r2SCAN predicts that TaNbW2BC [P1] has an average distance d_avg from B to the 6 nearest atoms of 2.187 Å.